First-principles data

[PBE+D3(BJ)] monoclinic Hf₄Se₃S₅ (Cm), nanosheet, layer count 1: cleavage energy = 0.41 J/m²
[PBE+D3(BJ)] monoclinic MoWS₂Se₂ (Pm), nanosheet, 2L: cleavage energy = 0.57 J/m²
[LDA] orthorhombic In₂BrI (Amm2), nanosheet, 2L: cleavage energy = 0.45 J/m²
[r²SCAN+D3(BJ)-ATM] WMoSe4 (Pmmn), sheet, 5 layers: cleavage energy = 0.33 J/m²